DFT results

| formula | space group | functional | remark | excess enthalpy over a mechanical mixture of Cm InGaAs₂ and Cm AlGaAs₂ [meV atom⁻¹] |
|---|---|---|---|---|
| AlAs₆Ga₃In₂ | No. 8 | PBE+D3(BJ) | doubtful: it includes the strain energy of another functional's geometry | 8.301 |